Simulation summary

HSE06 gives EuGe2P2 in R-3m a net magnetic moment of 1.40 μB per atom.